Simulation summary

| Formula | Symmetry | System | Theory | Remark | Result |
|---|---|---|---|---|---|
| Gd–Ti co-doped polar o-phase Hf0.5Zr0.5O2 (Pca2_1) with Gd on 12.5% and Ti on 6.25% of cation sites, compensated by vacancies on 3.12% of O sites | - | stress-free, one Hf13Zr13Gd4Ti2O62 SQS, most favourable unconstrained ferroelectric reversal path identified in a cell of 32 f.u. | HSE06 on r2SCAN+rVV10 geometries | not checked against measurements; the polar phase is strongly distorted | switching barrier 59.7 meV per formula unit |
| free pair of neutral potassium and thallium atoms | - | lowest-energy spin-unrestricted solution found | scalar-relativistic r2SCAN | - | net number of unpaired spins (0.3 Å apart) 0.00; net number of unpaired spins (0.35 Å apart) 0.00; net number of unpaired spins (0.4 Å apart) 0.00; net number of unpaired spins (0.45 Å apart) 0.00; net number of unpaired spins (0.5 Å apart) 4; net number of unpaired spins (0.6 Å apart) 4 |
| gaseous Fe(dmbd)(CO)2 | - | name: dicarbonyl(2,3-dimethylbutadiene)iron | binary-encounter-Bethe (BEB) theory on Hartree-Fock orbitals with an ωB97M-V threshold | not checked against measurements; Hartree-Fock's electronic state may differ from DFT's; a ground state's spin is unsure | total electron-impact ionization cross section at 50 eV 19.3 Å²; total electron-impact ionization cross section at 70 eV 21.2 Å²; total electron-impact ionization cross section at 100 eV 21.4 Å²; total electron-impact ionization cross section at 200 eV 17.9 Å²; total electron-impact ionization cross section at 500 eV 11.1 Å²; total electron-impact ionization cross section at 1000 eV 6.85 Å² |
| N-doped amorphous In-Ga-O (one N_O, In:Ga = 1:2) | - | O site, original bond lengths 1.78 Å (Ga), 2.05 Å (In), 2.12 Å (In), Fermi energy at the CBM, relative to ½N2 and ½O2 | HISS | a learned potential made the glass; not checked against measurements, and a related check on crystals missed; a single hole may be bound too weakly; one site in one model | formation energy (charge 0) 4.74 eV |
| oxygen vacancy in TiN(001)/m-HfO2(010)/TiN(001) stack with oxygen content raised by 7.5 atoms per nm² | - | d = 2.1 Å from the electrode's outermost plane, interface 2, 2 Hf + 1 Ti coordination, 9.4×10¹³ cm^-2 | DFT (r2SCAN) | one site in one model | number of Bader electrons that the electrode gains from the defect 0.98; shortest distance across the vacancy, Ti-Hf 3.59 Å |
| removal of OH from gaseous W(OH)3 to leave W(OH)2 | - | - | r2SCAN-D4//ωB97X-D3(BJ) | not checked against measurements; a ground state's spin is unsure | bond dissociation energy at 0 K 4.63 eV |
| amorphous ternary oxide containing indium and zinc in a mole ratio of 1 to 2 | - | In atom (neighbours O at 2.12, 2.12, 2.18 and 2.30 Å; nearest metal Zn at 3.00 Å; 2.17 Å from the defect) with the most spin in its sphere at an O vacancy (charge +1; the missing O was bonded to 1 In and 3 Zn; nearest metals In at 2.2 Å, Zn at 2.4 Å, Zn at 2.5 Å, Zn at 2.6 Å and Zn at 3.3 Å) | LAK on r2SCAN geometries | not checked against measurements; a learned potential made the glass; the structure isn't a minimum in HSE06; it may ionize in a larger cell; the isotropic part lacks core polarization; this form is never the stable one in HSE06 | isotropic ¹¹⁵In hyperfine coupling 3681 MHz; principal ¹¹⁵In hyperfine value (smallest in size) 3593 MHz; principal ¹¹⁵In hyperfine value (middle in size) 3602 MHz; principal ¹¹⁵In hyperfine value (largest in size) 3848 MHz |
| Ta | Im-3m, cubic | unsupported (110) film with a thickness of 0.7 nm, made, 3 atomic layers thick, [001] transport direction, T = 300 K | PBEsol + non-self-consistent spin-orbit coupling on rescaled r2SCAN geometries | not checked against measurements | ballistic conductance per width (Fermi level shifted by -0.2 eV) 15.7 G₀/nm; ballistic conductance per width (Fermi level shifted by -0.1 eV) 15.8 G₀/nm; ballistic conductance per width (Fermi level shifted by +0.1 eV) 15.7 G₀/nm; ballistic conductance per width (Fermi level shifted by +0.2 eV) 14.6 G₀/nm |
| cubic Y2O3 | Ia-3, cubic | Hf-on-Y substitution, lowest-energy configuration for each charge state | DD-r2SCAN | not checked against measurements | lowest principal value of the elastic dipole (positive if it expands the crystal) (charge +1, Fermi level at the valence band top) -9.0 eV; middle principal value of the elastic dipole (positive if it expands the crystal) (charge +1, Fermi level at the valence band top) -8.1 eV; highest principal value of the elastic dipole (positive if it expands the crystal) (charge +1, Fermi level at the valence band top) -6.4 eV |
| wurtzite AlN doped with 4.17% B on the cation sites | - | +2% biaxially strained (0001) film, disorder represented by a single Al46B2N48 SQS, concerted polarization flip through the flat-layered hexagonal structure | HSE06 on r2SCAN+rVV10 geometries | not checked against measurements | switching barrier 291.9 meV per formula unit |
| polar orthorhombic (Pca21) ZrO2 with Sm on 18.8% of the cation sites and compensating vacancies on 4.69% of the O sites | - | stress-free, one quasi-random Zr26Sm6O61 cell | DFT (r2SCAN) | not checked against measurements; the polar phase is strongly distorted | lattice constant a 5.289 Å; lattice constant b 5.170 Å; lattice constant c 5.198 Å |
| amorphous mixed oxide of indium, gallium and zinc in the atomic proportions 4:1:1 | - | O atom (bonded to 3 In and 1 Ga at 2.02 to 2.30 Å), quenched, defect-free, sample ID 4 | HSE06 on r2SCAN geometries | such values missed their lab check; a learned potential made the glass | quadrupole coupling C_Q of ¹⁷O -2.35 MHz |